SrBi2O4 (space group No. 12) by DFT-PBEsol -> minimum directional electron effective mass 0.26 m0, electron effective mass in the heaviest direction 6.44 m0, electron DOS mass 1.23 m0, interband spacing to the next-higher band at the electron band edge 0.42 eV, smallest vertical gap to the next band up among states near the conduction band edge 0.23 eV, smallest principal effective mass of holes 1.36 m0
SrCu2SiSe4 (space group No. 23) by DFT-PBE -> minimum directional electron effective mass 0.32 m0, electron effective mass in the heaviest direction 0.54 m0, electron DOS mass 0.40 m0, interband spacing to the next-higher band at the electron band edge 1.28 eV, smallest vertical gap to the next band up among states near the conduction band edge 1.20 eV, smallest principal effective mass of holes 0.28 m0
ordered BSe0.25S0.75 (space group No. 156) by DFT (r2SCAN) -> minimum directional electron effective mass 0.31 m0, electron DOS mass 3.38 m0, interband spacing to the next-higher band at the electron band edge 0.34 eV, smallest vertical gap to the next band up among states near the conduction band edge 0.26 eV, smallest principal effective mass of holes 0.32 m0, hole effective mass in the heaviest direction 2.29 m0
PbCN2 (space group No. 12) by DFT (r2SCAN) -> minimum directional electron effective mass 0.47 m0, electron effective mass in the heaviest direction 0.71 m0, electron DOS mass 0.58 m0, interband spacing to the next-higher band at the electron band edge 0.76 eV, smallest vertical gap to the next band up among states near the conduction band edge 0.67 eV, smallest principal effective mass of holes 0.35 m0
GaSn2Br4Cl (space group I4/mcm) by DFT (r2SCAN) -> minimum directional electron effective mass 0.66 m0, electron effective mass in the heaviest direction 1.23 m0, electron DOS mass 2.53 m0, interband spacing to the next-higher band at the electron band edge 0.17 eV, smallest vertical gap to the next band up among states near the conduction band edge 0.00 eV, smallest principal effective mass of holes 1.49 m0
Na2Ge2AsP (space group No. 160) by DFT-PBE -> minimum directional electron effective mass 0.22 m0, electron effective mass in the heaviest direction 0.43 m0, electron DOS mass 0.90 m0, interband spacing to the next-higher band at the electron band edge 1.14 eV, smallest vertical gap to the next band up among states near the conduction band edge 0.93 eV, smallest principal effective mass of holes 0.16 m0
LiCuTeI6 (space group R3) by r2SCAN+rVV10 -> minimum directional electron effective mass 1.59 m0, electron effective mass in the heaviest direction 2.92 m0, electron DOS mass 7.23 m0, interband spacing to the next-higher band at the electron band edge 0.22 eV, smallest vertical gap to the next band up among states near the conduction band edge 0.03 eV, smallest principal effective mass of holes 1.38 m0
alpha-NaFeO2-type SrHfN2 by DFT (r2SCAN) -> minimum directional electron effective mass 0.28 m0, electron effective mass in the heaviest direction 0.30 m0, electron DOS mass 0.77 m0, interband spacing to the next-higher band at the electron band edge 4.79 eV, smallest vertical gap to the next band up among states near the conduction band edge 4.58 eV, smallest principal effective mass of holes 0.42 m0
Ag2Cd5In4Se12 (space group No. 4) by r2SCAN+rVV10 -> minimum directional electron effective mass 0.12 m0, electron effective mass in the heaviest direction 0.12 m0, electron DOS mass 0.11 m0, interband spacing to the next-higher band at the electron band edge 1.24 eV, smallest vertical gap to the next band up among states near the conduction band edge 1.08 eV, magnitude of the exchange splitting of the conduction band edge 0.00 eV
KZn4AsP2 (space group R-3m) by DFT-PBEsol -> minimum directional electron effective mass 0.22 m0, electron effective mass in the heaviest direction 1.26 m0, electron DOS mass 2.36 m0, interband spacing to the next-higher band at the electron band edge 0.96 eV, smallest vertical gap to the next band up among states near the conduction band edge 0.53 eV, smallest principal effective mass of holes 0.35 m0
scheelite-type LuAsO4 by a calculation of effective masses (r2SCAN on PBE0's structure, without spin-orbit coupling) -> minimum directional electron effective mass 0.42 m0, electron effective mass in the heaviest direction 0.47 m0, electron DOS mass 0.43 m0, interband spacing to the next-higher band at the electron band edge 2.05 eV, smallest vertical gap to the next band up among states near the conduction band edge 1.90 eV, magnitude of the exchange splitting of the conduction band edge 0.00 eV
K2TeO3 (space group No. 147) by r2SCAN+rVV10 -> minimum directional electron effective mass 1.09 m0, electron effective mass in the heaviest direction 1.72 m0, electron DOS mass 1.91 m0, interband spacing to the next-higher band at the electron band edge 1.17 eV, smallest vertical gap to the next band up among states near the conduction band edge 0.76 eV, magnitude of the exchange splitting of the conduction band edge 0.00 eV
InSCl (space group No. 166) by DFT (r2SCAN) -> minimum directional electron effective mass 0.50 m0, electron effective mass in the heaviest direction 0.81 m0, electron DOS mass 1.26 m0, interband spacing to the next-higher band at the electron band edge 0.66 eV, smallest vertical gap to the next band up among states near the conduction band edge 0.46 eV, smallest principal effective mass of holes 1.03 m0
BaYCuTe3 (space group No. 63) by a calculation of effective masses (r2SCAN on HSE06's structure, without spin-orbit coupling) -> minimum directional electron effective mass 0.30 m0, electron effective mass in the heaviest direction 0.84 m0, electron DOS mass 0.59 m0, interband spacing to the next-higher band at the electron band edge 0.65 eV, smallest vertical gap to the next band up among states near the conduction band edge 0.37 eV, average hole effective mass 0.52 m0
AgNO3·H2O (space group No. 5) by DFT (r2SCAN) -> minimum directional electron effective mass 0.59 m0, electron effective mass in the heaviest direction 30.31 m0, electron DOS mass 1.84 m0, interband spacing to the next-higher band at the electron band edge 0.63 eV, smallest vertical gap to the next band up among states near the conduction band edge 0.57 eV, smallest principal effective mass of holes 1.73 m0
PdIBr (space group No. 80) by r2SCAN+rVV10 -> minimum directional electron effective mass 0.76 m0, electron effective mass in the heaviest direction 1.39 m0, electron DOS mass 2.72 m0, interband spacing to the next-higher band at the electron band edge 0.90 eV, smallest vertical gap to the next band up among states near the conduction band edge 0.45 eV, smallest principal effective mass of holes 2.27 m0
Ag2YBiS4 (space group No. 166) by DFT-PBE -> minimum directional electron effective mass 0.155 m0, electron effective mass in the heaviest direction 0.747 m0, electron DOS mass 0.245 m0, interband spacing to the next-higher band at the electron band edge 1.46 eV, smallest principal effective mass of holes 0.535 m0, hole effective mass in the heaviest direction 0.832 m0
Hf2N2S (space group No. 164) by DFT (r2SCAN) -> minimum directional electron effective mass 0.37 m0, electron effective mass in the heaviest direction 0.79 m0, electron DOS mass 0.74 m0, interband spacing to the next-higher band at the electron band edge 2.19 eV, smallest vertical gap to the next band up among states near the conduction band edge 2.06 eV, smallest principal effective mass of holes 0.35 m0
BiCuHgS3 (space group Pc) by r2SCAN+rVV10 -> minimum directional electron effective mass 0.12 m0, electron effective mass in the heaviest direction 1.13 m0, electron DOS mass 0.24 m0, interband spacing to the next-higher band at the electron band edge 0.97 eV, smallest vertical gap to the next band up among states near the conduction band edge 0.88 eV, smallest principal effective mass of holes 1.12 m0
Rb3ScP2 (space group No. 72) by DFT (r2SCAN) -> minimum directional electron effective mass 0.48 m0, electron effective mass in the heaviest direction 0.63 m0, electron DOS mass 0.52 m0, interband spacing to the next-higher band at the electron band edge 0.70 eV, smallest vertical gap to the next band up among states near the conduction band edge 0.61 eV, smallest principal effective mass of holes 0.54 m0
BiI2Br (space group No. 44) by DFT (r2SCAN) -> minimum directional electron effective mass 0.09 m0, electron DOS mass 1.39 m0, interband spacing to the next-higher band at the electron band edge 2.02 eV, smallest vertical gap to the next band up among states near the conduction band edge 1.83 eV, smallest principal effective mass of holes 1.02 m0, hole effective mass in the heaviest direction 2.26 m0
SrMgNiH4 (space group P213) by r2SCAN+rVV10 -> minimum directional electron effective mass 1.28 m0, electron effective mass in the heaviest direction 1.28 m0, electron DOS mass 6.14 m0, interband spacing to the next-higher band at the electron band edge 0.00 eV, smallest vertical gap to the next band up among states near the conduction band edge 0.00 eV, magnitude of the exchange splitting of the conduction band edge 0.00 eV
ZrPdSn (space group No. 216) by DFT (r2SCAN) -> minimum directional electron effective mass 0.58 m0, electron effective mass in the heaviest direction 0.58 m0, electron DOS mass 1.54 m0, interband spacing to the next-higher band at the electron band edge 0.90 eV, smallest vertical gap to the next band up among states near the conduction band edge 0.89 eV, smallest principal effective mass of holes 0.76 m0
CaIn2P2 (space group No. 194) by DFT (r2SCAN) -> minimum directional electron effective mass 0.22 m0, electron effective mass in the heaviest direction 0.34 m0, electron DOS mass 0.60 m0, interband spacing to the next-higher band at the electron band edge 0.32 eV, smallest vertical gap to the next band up among states near the conduction band edge 0.16 eV, magnitude of the exchange splitting of the conduction band edge 0.00 eV